## 3C-SiC (F4̄3m, cubic), Si-site Cr, neutral charge state, spin magnetic moment 2 μ_B
r2SCAN + T-matrix results
remark: not checked against measurements; leaves out scattering by the defect's spin or reorientation
lowest resonant phonon-scattering frequency (sharp or broad, from the scattering phase shifts): 7.1 THz

## Al_3 on F-terminated TiN(111), F filling every site of the next N layer, adsorbed without reacting with the surface
GGA-PBEsol results
remark: the same calculation in r2SCAN+rVV10 missed its lab check; a lower flat form between the capping groups may have been missed; rests on an intact structure that is metastable against reacting with the surface; the flat form may be barely stable, or a saddle; an idealized termination
energy of the heaped or upright form less the flat-lying form: -0.28 eV

## a-In–Ga–Zn–O with cation ratio In:Ga:Zn = 3:1:1, In atom (bonded to 5 O; to 4 O without the defect; 3.85 Å from the defect) at interstitial H (charge -1; as a hydroxyl; nearest metals Ga at 2.5 Å, In at 2.6 Å, In at 2.6 Å, Ga at 2.6 Å and In at 3.1 Å)
LAK on r2SCAN geometries results
remark: such values missed their lab check, which had only other elements; a learned potential made the glass; metals trap two of the electrons, and in HSE06 such forms are almost never as stable as charge +1
quadrupole coupling C_Q of ¹¹⁵In: -128 MHz

## alpha-Al2O3 (R-3c), C on Al's site next to Zn on Al's site, charge +1, spin 1/2, about C1 symmetry, nucleus: Zn with 5 O at 1.93 to 2.14 Å, part of the defect, 1.94 Å from the atom with the most spin
r2SCAN on HSE06 geometries results
quadrupole coupling eQVzz/h of ⁶⁷Zn: 19.9 MHz
net spin on the atom (in its Voronoi cell): 0.042 electrons

## (100)-oriented silicon (2×1 surface, 1 NH₂ + 1 H on each dimer, all NH₂ on one side of the dimer row), etch step (*Si)2(*SiH)Si(NH2) + H2O(g) + H2O(g) → (*Si)2Si(NH2)(OH) + *SiH2 + H2O(g) (H2O breaking the Si-Si dimer bond, with a second H2O as the proton's relay), cell area 1.18 nm²
RPBE//r2SCAN+rVV10 results
remark: not checked against measurements
co-adsorption energy of both molecules before reaction (negative if bound): -0.36 eV
reaction energy (from the separated reactants to the separated products): -0.25 eV
reaction energy (from the separated reactants to the adsorbed products, before desorption): -0.38 eV
desorption energy of the gaseous product: 0.13 eV

## β-Si₃N₄(0001) with 6.0 surface NH₂ and 6.0 surface NH species per square nanometre, reaction N-Si(SiCl3)Cl2* + N2H4 → N-Si(SiCl3)Cl(NHNH2)* + HCl (co-reactant's ligand exchange; following N-H* + Si2Cl6 → N-Si(SiCl3)Cl2* + HCl; the grafted Si is bonded to one NH of the surface; SiCl3 = trichlorosilyl), 1.50 nm² supercell
transition-state theory on ωB97M-V//r2SCAN+rVV10 with a CCSD(T) cluster correction results
remark: r2SCAN+rVV10 missed its lab check on barriers; a higher saddle may lie on the way; the products lie above the transition state
log10 of the rate of crossing the barrier in s⁻¹ (from the gas at 1 Torr, per free site, 100 °C): -1.0
log10 of the rate of crossing the barrier in s⁻¹ (from the gas at 1 Torr, per free site, 200 °C): -0.4
log10 of the rate of crossing the barrier in s⁻¹ (from the gas at 1 Torr, per free site, 300 °C): 0.0
log10 of the rate of crossing the barrier in s⁻¹ (from the gas at 1 Torr, per free site, 400 °C): 0.3
log10 of the rate constant of crossing the barrier in s⁻¹ (from the adsorbed state, 100 °C): 2.9
log10 of the rate constant of crossing the barrier in s⁻¹ (from the adsorbed state, 200 °C): 5.3

## an extra Tl atom in amorphous Al2O3, charge +2, mean over cells' lowest sites
r²SCAN results
remark: a learned potential made the glass; charge or spin leaves the guest in some cells
Bader charge of Tl: 0.94 e
net spin moment: 1 μB

## amorphous oxide of In and Ga in the atomic ratio 1:1, In atom (with a share of the trapped electrons; neighbours O at 2.12, 2.16, 2.19, 2.34 and 2.38 Å; nearest metal In at 2.77 Å; 2.69 Å from the defect) at interstitial H (charge -1; as a hydroxyl; nearest metals Ga at 2.5 Å, In at 2.5 Å, In at 2.7 Å, In at 2.7 Å and In at 2.8 Å)
r2SCAN ΔSCF results
remark: not checked against measurements; a learned potential made the glass; it may ionize in a larger cell; metals trap two of the electrons, and in HSE06 such forms are almost never as stable as charge +1; includes a lasting rearrangement of the glass; without the cell's charged background, about 0.2 eV higher per unit of positive charge
core-level In 3d binding-energy shift (relative to its element's mean in the defect-free film): -0.29 eV

## interstitial O near the interface of amorphous Al2O3 on amorphous InGa3Zn2O8, 0.2 Å into the amorphous InGa3Zn2O8 from interface 1, bonded to 1 O at charge +2, bonded to 2 Ga + 2 Zn at charge -2
HSE06 results
remark: one site in one model; includes a wider rearrangement of the stack; the defect moves or rebonds away from this site; this method missed its lab check
transition level above valence band of amorphous InGa3Zn2O8 (+1/0): 1.67 eV
transition level below conduction band of amorphous InGa3Zn2O8 (+1/0): 1.19 eV
transition level above valence band of amorphous Al2O3 (+1/0): 1.41 eV
transition level below conduction band of amorphous Al2O3 (+1/0): 4.02 eV

## o-HfO₂ (Pca2₁, orthorhombic), complex of Hf-site Ti and a native O interstitial, charge 0, at a 3-fold site of O, C1 symmetry, atom: the defect's O, with 1 O, 1 Ti and 2 Hf as neighbours
r²SCAN results
remark: the structure may be metastable in r2SCAN
single-atom (Einstein) wavenumber (stiffest axis, with all other atoms held): 724 cm-1
single-atom (Einstein) wavenumber (middle axis, with all other atoms held): 451 cm-1
single-atom (Einstein) wavenumber (softest axis, with all other atoms held): 332 cm-1

## YAG (Y₃Al₅O₁₂) (Ia3̄d, cubic), Y-site Ag
HSE06 results
remark: a charge may not be stable; the carriers may be the host's own; a further charge may be stable
highest stable charge: 2 e

## SiH3SiH2SiH2 adsorbed on Ru/Si-terminated CsCl-type RuSi(110) precovered with 6.2 CO per nm², supercell area of 0.97 nm²
optB88-vdW//rev-vdW-DF2 results
remark: the same calculation in rev-vdW-DF2 missed its lab check on clean surfaces; an adsorbate has partly split
change in adsorption energy from the clean surface (positive if weaker): 1.81 eV

## hexagonal La2O3 (P-3m1), K on La's site
DD-RSH-CAM results
remark: this charge state isn't settled
distance from the K atom to its nearest neighbour, O (charge +2): 2.44 Å
displacement of the K atom from the lattice site (charge +2): 0.27 Å
distance from the K atom to its nearest neighbour, O (charge 0): 2.43 Å
displacement of the K atom from the lattice site (charge 0): 0.25 Å
distance from the K atom to its nearest neighbour, O (charge -2): 2.57 Å
displacement of the K atom from the lattice site (charge -2): 0.07 Å

## amorphous oxide of Ga and Zn in the atomic ratio 1:1, O atom (bonded to 2 Ga and 1 Zn; 3.69 Å from the defect) at interstitial H (charge -1; as H on metal; nearest metals Zn at 1.6 Å, Zn at 1.8 Å, Ga at 2.8 Å, Zn at 2.9 Å and Zn at 2.9 Å)
HSE06 on r2SCAN geometries results
remark: such values missed their lab check; a learned potential made the glass; usually not the lowest form at this charge
quadrupole coupling C_Q of ¹⁷O: 4.20 MHz

## α-quartz SiO₂, complex of Si-site As and Si-site Hf, charge 0, spin 1/2, about C1 symmetry, nucleus: Hf with 5 O at 1.91 to 2.84 Å, part of the defect, 3.24 Å from the atom with the most spin
HSE06 results
remark: this charge is never the stable one; the isotropic part lacks core polarization
principal ¹⁷⁷Hf hyperfine value (smallest in size): 0.73 MHz
principal ¹⁷⁷Hf hyperfine value (middle in size): 0.87 MHz
principal ¹⁷⁷Hf hyperfine value (largest in size): 1.40 MHz

## AlN(101̄0) passivated with one NH₂ group per top-layer Al and one H atom per top-layer N, reaction N-AlMeCl* + NH2 → N-AlCl(NH2)* + Me (ligand's substitution by a radical; following N-H* + AlMe2Cl → N-AlMeCl* + CH4; the grafted Al is bonded to one N and one NH2 of the surface), cell area 0.93 nm²
r2SCAN+rVV10 results
length of the new Al-N bond in the product: 1.85 Å

## SiMe3Cl adsorbed on Ge(100)-(2×1), with one SH and one H on each dimer, and every SH on the same side of the row, non-dissociative adsorption, θ = 0.78 nm⁻²
r2SCAN+rVV10 results
shortest nonbonded distance from adsorbate Cl to surface H: 2.77 Å
largest change in Si-Cl bond length on adsorption: 0.016 Å

## Bi3 Sb1 Te6 (R3̄m, rhombohedral), Te-site Br, ordered compound, not a random alloy, Wyckoff site 3a, 6 × Bi at d_avg = 3.26 Å, Δμ_i = 0 for every element i (relative to the pure element)
rev-vdW-DF2 with HSE06 band edges results
remark: not checked against measurements
formation energy with Fermi level in mid gap: -0.55 eV
most stable charge with Fermi level in mid gap: 1 e

## aqueous-phase scission of the gallium–nitrogen bond in GaCl₂(H₂O)-NHGa(OH)₂(H₂O) (a molecular model for GaN) by HCl, 1 M pre-complexed etchant, +3 explicit H2O, new metal-ligand bond forms first
ωB97M-V/SMD//B3LYP-D4 results
remark: this method missed its lab check; the metal has fewer neighbors than in many solids, so may react far more easily than its film; the metal may hold too few waters; ωB97M-V's barriers on metals are below measured ones; forms with a further bridge, which can be much lower, were left out
Gibbs energy barrier at 25 °C (largest rise from the reactants or any minimum reached first): 66.0 kJ/mol
log10 of the Eyring rate per bond in s⁻¹ (25 °C, 1 mol/L of preassociated etchant): 1.2

## cleavage of the Si-N bond in Si(NH₂)F₂-NHSiH₃ (Si3N4 cluster model) by aqueous HF in the presence of H₃PO₄, 3 additional explicit water molecules, 1 M preassociated etchant, associative pathway
ωB97M-V/C-PCM//B3LYP-D4 results
remark: this method missed its lab check
Gibbs energy of the fourth intermediate relative to the separated reactants (adduct, 25 °C): -11.1 kJ/mol
Gibbs energy of the fifth transition state relative to the separated reactants (Si-O forms, 25 °C): -4.3 kJ/mol
Gibbs energy of the fifth intermediate relative to the separated reactants (adduct, 25 °C): -65.3 kJ/mol
Gibbs energy of the sixth transition state relative to the separated reactants (Si-N breaks and H transfer, 25 °C): -29.1 kJ/mol
Gibbs energy of the product complex relative to the separated reactants (25 °C): -79.5 kJ/mol

## ZrSiO4 (I41/amd), La on Zr's site, charge -1, atom: Zr with 8 O at 2.12 to 2.39 Å, 3.7 Å from the defect
HSE06 ΔSCF on r2SCAN geometries results
remark: such values missed their lab check, which had only other elements
core-level Zr 3d binding-energy shift (relative to the perfect crystal): -0.29 eV

## formation of [In(CN)(H₂O)₅]²⁺ from [In(H₂O)₆]³⁺ and CN⁻ in aqueous solution with release of H₂O, ligand, in any protonation state: cyanide
ωB97M-V/SMD//B3LYP-D4 with no outer waters results
remark: this method missed its lab check; the method's mean absolute error on like measurements is 9.3 log units
log10 of the binding constant at 25 °C: 15.3
standard Gibbs energy of reaction at 25 °C: -87.4 kJ/mol

## amorphous oxide of In and Zn in the atomic ratio 1:1, O atom (neighbours In at 2.09 Å (which has 5 O), Zn at 2.11 Å (5 O), In at 2.12 Å (5 O), In at 2.19 Å (6 O)), defect-free, melt-quenched sample 6, broadened by 1 eV, energy scale aligned to the experimental peak of ZnO
r2SCAN with a full core hole results
remark: such values missed their lab check; a learned potential made the glass
onset of the O K-edge absorption (where the cross-section reaches 0.25 Mb): 531.97 eV
centroid of the O K-edge absorption (over 528 to 548 eV): 538.34 eV
peak energy of the O K-edge absorption (1st of 2 peaks): 534.6 eV
peak energy of the O K-edge absorption (2nd of 2 peaks): 539.6 eV

## Al(CH3) adsorbed on Al/Ru-terminated RuAl(110)
optB88-vdW//rev-vdW-DF2 results
remark: the same calculation in rev-vdW-DF2 missed its lab check
formation energy (against Al(s), CH4(g) and H2(g)): -1.03 eV